DFT results

low-density a-InGaZnO4 model with ρ = 4.75 g·cm⁻³, Zn atom (neighbours O at 1.80, 1.88 and 2.09 Å; nearest metal Ga at 2.83 Å; 2.53 Å from the defect) at an O vacancy (charge +2; the missing O was bonded to 1 In and 2 Zn; nearest metals In at 2.3 Å, Zn at 2.5 Å, Zn at 2.8 Å, Ga at 3.2 Å and Ga at 3.4 Å)
functional: HSE06 on r²SCAN geometries
remark: such values missed their lab check; a learned potential made the glass
quadrupole coupling C_Q of ⁶⁷Zn: -52.1 MHz
field-gradient asymmetry η: 0.68